First-principles data

B2 MgAu (space group Pm-3m), pressure: 5 GPa
functional: AM05
electronic density of states near the Fermi level (within about 0.2 eV): 0.267 states/eV per atom
Fermi velocity averaged over the Fermi surface: 13.84 10⁵ m/s

CoAg2Cu (space group P2/m), +1.6% biaxial strain in the (010) plane
functional: DFT (PBEsol)
electronic density of states near the Fermi level (within about 0.2 eV): 0.895 states/eV per atom
Fermi velocity averaged over the Fermi surface: 3.070 10⁵ m/s
spin polarization near the Fermi level: -66.97 %
maximum local spin moment: 1.720 Bohr magnetons
strain energy per atom: 4.672 meV per atom

tetragonal Ti₅Se₄ (space group I4/m), under biaxial strain of -1.5% in the (001) plane
functional: DFT (PBE)
electronic density of states near the Fermi level (within about 0.2 eV): 0.709 states/eV per atom
strain energy per atom: 4.440 meV per atom
average in-plane stress (tensile positive): -2.757 GPa

A15 V₃Si
functional: DFT (r2SCAN)
electronic density of states near the Fermi level (within about 0.2 eV): 1.421 states/eV per atom

rhombohedral TiNbRu₄Al₂ (space group R-3m)
functional: DFT (PBEsol)
electronic density of states near the Fermi level (within about 0.2 eV): 0.568 states/eV per atom

orthorhombic ordered Sn₀.₅Si₁.₅GeC (space group Pmm2), under biaxial strain of -2.4% in the (100) plane
functional: DFT (PBEsol)
electronic density of states near the Fermi level (within about 0.2 eV): 0.223 states/eV per atom
strain energy per atom: 11.52 meV per atom
average in-plane stress (tensile positive): -4.054 GPa

bcc La
functional: PBE+D3(BJ)+SOC
electronic density of states near the Fermi level (within about 0.2 eV): 2.949 states/eV per atom
Fermi velocity averaged over the Fermi surface: 2.741 10⁵ m/s

tetragonal MnMoB₂ (space group I-4m2)
functional: DFT (PBE)
electronic density of states near the Fermi level (within about 0.2 eV): 0.328 states/eV per atom
spin polarization near the Fermi level: -29.70 %
maximum local spin moment: 1.925 Bohr magnetons